Formula & Symmetry & Method & Density [g/cm³] & Energy above competing phases [meV/atom] & Cohesive energy [eV/atom] & States at Fermi level [per eV per atom] \\
\hline
Ta$_{5}$Ge & P2$_{1}$/m & r2SCAN & 15.43 & 15 & 7.48 & 0.72 \\